Calculated properties

| Crystal | Space group | Case | Method | Remark | Result |
|---|---|---|---|---|---|
| wurtzite AlN | P63mc | Hf on Al's site next to a vacancy of N, in its lowest form at each charge | HSE06 | not checked against measurements | relaxation volume at charge -1, Fermi level at the top of the valence band 7.1 Å³; relaxation volume in charge state -1 with the Fermi level at the conduction band minimum 0.1 Å³; change in formation energy per unit tensile biaxial strain in the (001) plane for charge state -1 with the Fermi level at the valence band maximum -229 meV/%; lowest slope of formation energy vs. tensile strain among defect orientations, uniaxial stress along [100], charge -1, Fermi level at the valence band maximum -116 meV/%; max ∂E_form/∂ε for [100] uniaxial stress, tension positive, maximum taken over orientations, charge state q = -1, εF = VBM -64 meV/% |
| AlAs | F-43m | recoiling Al atom, bonded to 4 As, 144-atom cell at 0 K, kicked along [0.34 0.92 -1], 49° from pointing at a bonded neighbour, on a line that passes 1.0 Å from the Al atom 3.9 Å ahead | r2SCAN molecular dynamics | not checked against measurements | threshold displacement energy for any permanent damage 9.52 eV; threshold displacement energy for Frenkel pair formation (not necessarily involving the struck atom) 9.52 eV |
| diamond cubic silicon | Fd-3m, no. 227 | complex of gold at a substitutional site and interstitial sodium (Au_Si–Na_i), charge -1, spin 1/2, about C1 symmetry, nucleus: Si with 3 Si at 2.32 to 2.40 Å, 1 Au at 2.46 Å and 1 Na at 2.76 Å, 3.85 Å from the atom with the most spin | HSE06 | rough, as it's sensitive to the k-mesh; the isotropic part lacks core polarization | ²⁹Si Fermi contact term -34.9 MHz; silicon-29 dipolar hyperfine coupling constant (A∥ − A_iso)/2 -7.85 MHz |
| bare InP(110) | - | reaction GaCl3(g) → GaCl2* + Cl* (dissociative adsorption; GaCl2 goes to the P atom and Cl to the In atom) at two top atoms that face each other across a trough (bare In and bare P), A = 1.47 nm² per surface cell | RPBE//r2SCAN+rVV10 | not checked against measurements | adsorption energy before reaction (negative if bound) -1.28 eV; energy of the product at the best site found, relative to the separated reactants 0.16 eV |
| Al0.75Sc0.25N in the zinc blende structure with As on 8.33% of anion sites | - | fully relaxed Al36Sc12N44As4 supercell, one special quasi-random structure | r2SCAN+rVV10 | - | effective coordination number (ECN) of Al 3.7; mean interatomic distance from Al to its bonded neighbors 1.912 Å; effective coordination number (ECN) of Sc 3.8; mean interatomic distance from Sc to its bonded neighbors 2.104 Å; effective coordination number (ECN) of N 3.8; mean interatomic distance from N to its bonded neighbors 1.938 Å |
| elementary step AlI3* → AlI2* + I* on Al3Sc(111) (Al/Sc termination, N(CH3)2 precoverage 4.3 nm⁻²) | - | in-plane cell area 1.16 nm² | r2SCAN+rVV10//rev-vdW-DF2 | the same calculation in rev-vdW-DF2 missed its lab check on clean surfaces' barriers; the layer rearranges into a higher form than its reference, and a lower one may exist; it binds differently on the clean surface | ΔEa,app (covered − clean), with gas-phase reference states 2.45 eV |
| baddeleyite (zirconia) | - | cobalt substitutional on zirconium (Co_Zr), charge +1, spin 2, about C1 symmetry, nucleus: Co with 6 O at 1.73 to 2.19 Å, part of the defect and with the most spin | DD-PBE0 on HSE06 geometries | not checked against measurements; a lower, rearranged state exists; the ground state is unsure | CQ(⁵⁹Co) 145 MHz |
| Sn segregated to the coincidence interface between Mo(110) and Ru(0001) | - | Γ = 1/1.05 atoms/nm², 15:16 interface supercell, twisted by 24.7°, Ru lattice strained 3% and 0.9% | r²SCAN | not checked against measurements; an idealized interface, with no sites tried inside the Ru | ΔE_seg at the Ru fracture surface, referenced to the substitutional solute in bulk Mo (< 0 favors segregation) -1.90 eV |